First-principles data

DFT-r2SCAN predicts that N replacing O (N(O)) in zircon-type ZrSiO4 (net magnetization 1 μB (q = +2), 0 μB (q = +1), metastable geometry for q = +1) (remark: one charge is never the lowest (negative U); the same atoms are lower as another defect; such energies were too low in their lab check) has a vertical optical emission energy, conduction band to defect, charge +2 before capture of 3.36 eV and an E_opt (vertical), hole photoionization to the valence band from charge +2 of 1.87 eV.

r2SCAN+rVV10 gives the band of the antisymmetric C-H stretch of CH3 bonded to N (the highest in wavenumber of 3 such; one mode per cell) at the reacting site after the step Hf(NMe2)4 → Hf(NMe2)3* + NMe2* on AlN(10-10), clean surface (0.9 nm² per periodic cell) (remark: not checked against measurements; the product may have lower forms) an IR band intensity per simulation cell (electric field along the surface normal) of 0.0 km/mol.

DFT-HSE06 predicts that Mg replacing Ga complexed with Mn replacing Ga (Mg(Ga)–Mn(Ga)) in GaN (charge +1, spin 1, about Cs symmetry, nucleus: Mn with 4 N at 1.76 to 1.82 Å, part of the defect and with the most spin) (remark: transition-metal guests' couplings missed their lab check; the orbital term is left out, and may be large) has a ⁵⁵Mn Fermi contact parameter of -72.4 MHz and a ⁵⁵Mn dipolar HFC constant (A∥ − A_iso)/2 of 11.4 MHz.

DFT-r2SCAN predicts that an O atom (bonded to 2 In and 1 Ga at 1.84 to 2.24 Å) in amorphous In-Ga oxide (In:Ga = 1:1) (defect-free, quenched sample 6) (remark: such values missed their lab check; a learned potential made the glass) has a NQCC C_Q for ¹⁷O of 4.56 MHz and a quadrupole asymmetry parameter η of 0.60.

r2SCAN+rVV10 gives non-polar orthorhombic HfO2 (space group Pbcn) co-doped with 3.12 cat.% La and 3.12 cat.% V (fully relaxed, single Hf30LaVO64 SQS) a unit-cell volume per cation site of 36.43 Å3.

ωB97M-V//ωB97X-D3(BJ) gives the gas-phase dissociation Ti(NMe2)⁺ → Ti + NMe2⁺ (rearranged) (remark: not checked against measurements; a ground state's spin is unsure) a ΔE_diss(0 K) of 2.63 eV.

binary-encounter-Bethe (BEB) theory on G0W0 levels//ωB97X-D3(BJ) predicts that gaseous Nb(O)H (name: hydridooxoniobium) (remark: not checked against measurements) has a Maxwellian electron-impact ionization rate coefficient at Te = 2 eV of 6.5e-16 m³/s, a Maxwellian electron-impact ionization rate coefficient at Te = 3 eV of 3.7e-15 m³/s, a Maxwellian electron-impact ionization rate coefficient at Te = 5 eV of 1.8e-14 m³/s and a Maxwellian electron-impact ionization rate coefficient at Te = 10 eV of 7.1e-14 m³/s.

r2SCAN+rVV10//rev-vdW-DF2 predicts that the reaction Rh(EtCp)(cod)* → Rh(cyclo[C(CHCH3)CHCHCHCH])(cod)* + H* on Rh(111) precovered with 5.7 NH per nm² (1.57 nm² cell, cod: 1,5-cyclooctadiene) (remark: the same calculation in rev-vdW-DF2 missed its lab check on clean surfaces' barriers; any barrier to entering the layer is left out; the slab's lower magnetic state isn't used) has a transition-state energy referenced to the vapor-phase reactant of -0.27 eV.

r2SCAN+rVV10 with HSE06 band edges + a hydrogenic model with r2SCAN's band mass predicts that H replacing Se (H(Se)) in paraguanajuatite (Bi2Se3) (6c site, 3-fold coordinated by bismuth, average site–Bi distance 2.85 Å) (remark: spin-orbit coupling matters here, and is left out; this method missed its lab check) has a (+/0) donor level above the valence band of 0.81 eV and a (+/0) donor level below the conduction band of 0.00 eV.

PBE0-D3(BJ)/SMD//B3LYP-D4 predicts that borosilicate glass B-O scission by H3PO4 (aqueous, cluster model B(OH)2-OSi(OH)3) (4 additional explicit water molecules, 1 M etchant, associative pathway, not the lowest path found) (remark: this method missed its lab check) has a ΔG‡ at 25 °C (maximum rise in G from the reactants or any prior minimum) of 57.2 kJ/mol.

optB88-vdW//rev-vdW-DF2 gives an adlayer of NiCp on Al-terminated NiAl(100) (slab cell with a surface area of 1.49 nm²) (remark: not checked against measurements) a mean energy of formation per adsorbate from Ni(s), CH4(g) and H2(g) at 0.7 per nm² of 3.54 eV, a mean energy of formation per adsorbate from Ni(s), CH4(g) and H2(g) at 1.3 per nm² of 3.58 eV, a mean energy of formation per adsorbate from Ni(s), CH4(g) and H2(g) at 2.0 per nm² of 3.61 eV, a mean energy of formation per adsorbate from Ni(s), CH4(g) and H2(g) at 2.7 per nm² of 3.64 eV, a mean energy of formation per adsorbate from Ni(s), CH4(g) and H2(g) at 3.3 per nm² of 3.93 eV and a mean energy of formation per adsorbate from Ni(s), CH4(g) and H2(g) at 4.0 per nm² of 4.32 eV.

HSE06 (relaxed in HSE06) predicts that a-In-Ga-Zn-O (In:Ga:Zn = 3:1:1) containing an H_i defect (remark: a learned potential made the glass; the activation energy is too high, to judge by measurements) has a standard deviation over samples of the barrier to long-range migration out of the deepest site, charge state +1 of 0.13 eV.